Simulation summary

Te4Bi3AsSe2 (Cm); PET-OMat-S+D3(BJ) (machine-learned potential) (remark: without LO-TO splitting); top zone-centre optical mode 182 cm^-1
ordered MnIn0.5Al0.5 (P4/mmm), in the Mn2InGa lattice; rev-vdW-DF2; density of states within about 0.2 eV of the Fermi energy 0.444 states/eV per atom; ⟨vF⟩ 4.102 10⁵ m/s; near-EF spin polarization -21.59 %; largest atomic spin magnetic moment 2.447 Bohr magnetons
ZrAlC2 (P4/mmm); PET-OMAD-S (machine-learned potential); E_form -0.02 eV per atom
ordered Hf0.5Ti0.5SeTe (P-3m1), uniaxial [11-20] strain of +1%; r2SCAN+D3(BJ) (remark: without LO-TO splitting); top zone-centre optical mode 272 cm^-1